Within r²SCAN, Ca₂Ni₂Sn (No. 71) is found to have an energy width ΔE of the hyperbolic window of 0.00 eV and a ⟨ε2^inter⟩ (800–2500 nm) of 27.
Within r²SCAN, TaSn (No. 198) is found to have a R at λ = 450 nm of 44 %, a R at λ = 550 nm of 46 %, a R at λ = 633 nm of 49 % and a R at λ = 650 nm of 49 %.
Within r2SCAN+rVV10, BaIn₂As (No. 99) is found to have an interband contribution to ε2 at 3 eV of 16 and an interband contribution to ε2 at 5 eV of 5.3.
VCoNiZn (No. 99) was studied in r²SCAN, where its mean V spin magnetic moment including the spin polarization it induces equals 0.64 Bohr magnetons and its mean Co spin magnetic moment including the spin polarization it induces equals 1.46 Bohr magnetons.
Ca₃Hf₂ZrP₆ (No. 12) was studied in r²SCAN, where its maximum ρλ over the transport axes equals 88.7 ×10⁻¹⁶ Ω m².
Within r²SCAN, ScAlO3 (R-3) is found to have a bulk modulus of 217 GPa. In the lab, ScAlO3 (orthorhombic perovskite, Pnma) shows a bulk modulus of 218 GPa (298 K).
Within r²SCAN, La₃Mg₃Ru₂ (No. 12) is found to have an orbital-resolved DOS at EF for La 5d (eV⁻¹ per La atom) of 0.99, an orbital-resolved DOS at EF for La 4f (eV⁻¹ per La atom) of 0.11 and an orbital-resolved DOS at EF for Ru 4d (eV⁻¹ per Ru atom) of 0.49.
Within r2SCAN+rVV10, ThPuBr6 (R-3) is found to have a total magnetic moment per atom of 0.8 μB/atom.
Within r²SCAN, Ca₂Ir₃GaGe₄ (No. 115) is found to have a density of states at the Fermi energy including spin-orbit interaction of 0.49 per eV per atom.
Within r²SCAN, ZnO (R3m) is found to have an enthalpy of formation of -1.6 eV/atom. In the lab, ZnO (wurtzite, P63mc) shows a formation enthalpy of -83.2 kcal/mol.
DyNiAl4 (Cmcm) was studied in r²SCAN, where its enthalpy of formation equals -0.6 eV/atom.
C₇H₉NO₃ (No. 19) was studied in r2SCAN+rVV10, where its DOS effective mass md* of the conduction band equals 22 mₑ, its conduction band effective density of states Nc at 300 K equals 2.5e+21 cm^-3, its gap to the next-higher conduction band equals 0.00 eV, its hole eff. mass equals 16 mₑ, its hole DOS effective mass equals 13 mₑ and its NV (300 K) equals 1.2e+21 cm^-3.